Computed values

Fe4Sb4Se3S in P1 was studied in MS-PBEl (remark: doubtful: it includes the strain energy of another functional's geometry), where its energy of mixing from FeSbSe and FeSbS in the P21/c structure equals 6.372 meV/atom.